Formula  Case  Functional  Remark  Stable charge state throughout the Ge band gap [e]
oxygen vacancy near the interface of germanium (001) with HfO2  4.4 Å deep in a-HfO2 on the lower Ge(001) face, interface 2, 3 Hf neighbours  HISS  one site in one model; shallow levels aren't counted; a lower structure may be missing  2